H6TcZr2 (space group I4/mmm); r²SCAN; energy above competing phases: 27 meV/atom; states at Fermi level: 0.23 per eV per atom
spinel Cr2FeS4 (space group Fd-3m); r2SCAN+rVV10; energy of formation: -0.93 eV/atom; vs observed: formation enthalpy = -566.8 kJ/mol (daubreelite, 298.15 K)
Ca7YIr2 (space group Cm); GGA-PBE; net moment: 0.00 μB/atom
cubic NiO4Rh2; GGA-PBE; energy of formation: -0.65 eV/atom
BaZnB2O5 (space group C2); GGA-PBE; volume: 13.7 Å³/atom
cubic Cl3MnTl; r2SCAN+U; calculated least direct gap: 4.47 eV
Cs2Li4IrO6 (space group P-3m1); r²SCAN; calculated band gap: 1.14 eV
SbCl5·H2O (space group P1); optB86b-vdW; density: 2.61 g/cm³
MnScZrF9 (space group P3m1); GGA-PBEsol; energy of formation: -3.43 eV/atom
MnS7Y4 (space group Cm); HSE; narrowing of the HSE06 gap on aligning the spins: 0.09 eV; HSE06 gap with parallel spins: 1.73 eV
LiMnO2Rb (space group P-4m2), start: HSE06; spin-polarised G₀W₀@HSE06; margin from the conduction edge up to the lowest empty d level by G0W0 from HSE06: 3.38 eV
Te2W (space group R3m); r2SCAN+rVV10; calculated band gap: 1.06 eV; vs observed: Te2W (1T', 6-layer polytype): band gap = 0.06 eV (quantum spin Hall monolayer on bilayer graphene/6H-SiC, ARPES)
GdLu2O6Sc (space group P-1); GGA-PBE; volume: 14.1 Å³/atom
B2LiO6Ta (space group R-3); HSE; calculated least direct gap: 5.85 eV; density: 5.07 g/cm³; energy above competing phases: 70 meV/atom
Ga2PtRh (space group P2_1); r²SCAN (remark: the crystal is unstable); energy to give off solid Ga: 0.54 eV per atom
Th3C (space group P-3m1); r²SCAN; bulk modulus: 56 GPa